Calculated properties

formula	space group	case	theory	result
Cd2SSe	P-4m2	+3% biaxial strain in the (001) plane	WC	theoretical band gap 0.52 eV
InSbSe3	-	free-standing 2D crystal	SevenNet-l3i5 (machine-learned potential)	formation energy -0.38 eV per atom